{"compound": "amorphous InGaZnO4 of low density (4.75 g/cm³)", "system": "O atom (bonded to 1 In, 1 Ga and 2 Zn at 1.85 to 2.20 Å), defect-free, quenched sample 5", "method": "HSE06 on r²SCAN geometries", "remark": "such values missed their lab check; a learned potential made the glass", "quadrupole coupling C_Q of ¹⁷O [MHz]": -2.90}